Calculated properties

Task: estimate the harmonic transition-state theory on r2SCAN+rVV10//rev-vdW-DF2 result for the elementary step SiH₂Cl₂* → SiH₂Cl* + Cl* on the Cl-precovered (9.1 per nm²) Si-terminated NbSi₂(101̄2) surface (A = 1.53 nm²) (remark: the same calculation in rev-vdW-DF2 missed its lab check on clean surfaces' barriers; the layer has a lower arrangement that the search missed; the surface itself rearranges; counts from the reactant's rearranged layer; the top may be too high, as its layer is in a higher form than the reactant's; the search may have missed a lower arrangement of the layer; may include a further rebuilding of the surface; any barrier to entering the layer is left out; only an estimate, as no saddle converged).
Answer: log10 of the reaction probability per collision from the gas (300 °C, if the layer doesn't block it) -19.4

Task: estimate the harmonic transition-state theory on optB88-vdW//rev-vdW-DF2 result for the reaction CH3OH* → CH2OH* + H* on Ir(111) precovered with 1.9 (Cp) per nm² (1.61 nm² cell) (remark: the same calculation in rev-vdW-DF2 missed its lab check on clean surfaces' barriers; the layer has a lower arrangement that the search missed; any barrier to entering the layer is left out).
Answer: log10 of the reaction probability per collision from the gas (300 °C, if the layer doesn't block it) -5.1

Task: estimate the harmonic transition-state theory on rev-vdW-DF2 result for O₂(ads) → 2 O(ads) on the Rh(211) surface with a preadsorbed MeCp coverage of 1.7 nm⁻² (A = 1.78 nm²) (remark: this method missed its lab check on clean surfaces' barriers; the layer has a lower arrangement that the search missed; counts from the reactant's rearranged layer; the top may be too high, as its layer is in a higher form than the reactant's; any barrier to entering the layer is left out).
Answer: log10 of the reaction probability per collision from the gas (300 °C, if the layer doesn't block it) 0.0

Q: What does harmonic transition-state theory on RPBE//rev-vdW-DF2 give for the reaction Al(CH3CH(CH2)CH3)3* → Al(CH3CH(CH2)CH3)2* + CH3CH(CH2)CH3* on Al-terminated θ-CuAl2(001) precovered with 1.1 iPr-amd per nm² (1.83 nm² cell, iPr-amd: N,N'-diisopropylacetamidinate) (remark: the layer rearranges into a higher form than its reference, and a lower one may exist; the barrier may be far too high, as the top wasn't joined to the reactant; any barrier to entering the layer is left out; no saddle, as the path falls straight to the products; may be too fast, as any rise to the separated fragments isn't counted)?
A: The log10 of the reaction probability per collision from the gas (300 °C, if the layer doesn't block it) is -34.9.

Task: estimate the harmonic transition-state theory on RPBE//rev-vdW-DF2 result for BI₃* → BI₂* + I* on Mo(321) (remark: the saddle is mainly another motion than the bond's breaking; a reactant or product has no intact minimum; further bonds break past the saddle).
Answer: log10 of the reaction probability per collision from the gas (300 °C) 0.0

Task: estimate the harmonic transition-state theory on r2SCAN+rVV10//rev-vdW-DF2 result for Ti(CH₃)Cl₃(ads) → Ti(CH₂)Cl₃(ads) + H(ads) on Al₃Ti(110) (Al termination, Cl precoverage 10.0 nm⁻²) (A = 1.4 nm²) (remark: the same calculation in rev-vdW-DF2 missed its lab check on clean surfaces' barriers; the layer has a lower arrangement that the search missed; the surface itself rearranges; the layer rearranges into a higher form than its reference, and a lower one may exist; may include a further rebuilding of the surface; a lower path may have been missed; may be too fast, as any rise to the separated fragments isn't counted).
Answer: log10 of the reaction probability per collision from the gas (300 °C, if the layer doesn't block it) -21.1

Task: estimate the harmonic transition-state theory on r2SCAN+rVV10//rev-vdW-DF2 result for H₂* → 2 H* on aluminum/rhodium-terminated RhAl(110) precovered with 6.9 chlorine atoms per square nanometre (A = 1.01 nm²) (remark: the same calculation in rev-vdW-DF2 missed its lab check on clean surfaces' barriers; any barrier to entering the layer is left out).
Answer: log10 of the reaction probability per collision from the gas (300 °C, if the layer doesn't block it) 0.0

Task: estimate the harmonic transition-state theory on r2SCAN+rVV10//rev-vdW-DF2 result for the reaction RuOF4* → RuOF3* + F* on Ru(0001) precovered with 7.9 NH per nm² (1.02 nm² cell) (remark: the same calculation in rev-vdW-DF2 missed its lab check on clean surfaces' barriers; the barrier may be too high, as the path starts above the reactants' lowest state; the layer rearranges into a higher form than its reference, and a lower one may exist; may be too fast, as any rise to the separated fragments isn't counted).
Answer: log10 of the reaction probability per collision from the gas (300 °C, if the layer doesn't block it) 0.0

Q: What does harmonic transition-state theory on r2SCAN+rVV10//rev-vdW-DF2 give for the elementary step AlI₃* → AlI₂* + I* on Al₃Sc(111) (Al/Sc termination, N(CH₃)₂ precoverage 4.3 nm⁻²) (A = 1.16 nm²) (remark: the same calculation in rev-vdW-DF2 missed its lab check on clean surfaces' barriers; the layer rearranges into a higher form than its reference, and a lower one may exist; any barrier to entering the layer is left out; may be too fast, as any rise to the separated fragments isn't counted)?
A: The log10 of the reaction probability per collision from the gas (300 °C, if the layer doesn't block it) is -5.2.

Q: What does harmonic transition-state theory on rev-vdW-DF2 give for dissociation of adsorbed WCl₆ into WCl₅* and Cl* on Si-terminated WSi₂(112) (tetragonal phase) bearing 3.2 N(CH₃)₂ per nm² (A = 1.24 nm²) (remark: this method missed its lab check on clean surfaces' barriers; any barrier to entering the layer is left out; may be too fast, as any rise to the separated fragments isn't counted)?
A: The log10 of the reaction probability per collision from the gas (300 °C, if the layer doesn't block it) is 0.0.

Task: estimate the harmonic transition-state theory on rev-vdW-DF2 result for the reaction Si₃H₈* → SiH₃SiH₂* + SiH₃* on Si-terminated tetragonal MoSi₂(112) precovered with 14.5 F per nm² (A = 1.24 nm²) (remark: this method missed its lab check on clean surfaces' barriers; the layer has a lower arrangement that the search missed; the surface itself rearranges; counts from the reactant's rearranged layer; may include a further rebuilding of the surface; no saddle, and the path may rise further).
Answer: log10 of the reaction probability per collision from the gas (300 °C, if the layer doesn't block it) -20.0

Task: estimate the harmonic transition-state theory on rev-vdW-DF2 result for the reaction SiHCl3* → SiCl3* + H* on Si-terminated NiSi2(111) precovered with 8.7 Cl per nm² (1.15 nm² cell) (remark: this method missed its lab check on clean surfaces' barriers; the barrier may be too high, as the path starts above the reactants' lowest state; the surface itself rearranges; the layer rearranges into a higher form than its reference, and a lower one may exist; may be too fast, as any rise to the separated fragments isn't counted).
Answer: log10 of the reaction probability per collision from the gas (300 °C, if the layer doesn't block it) -23.3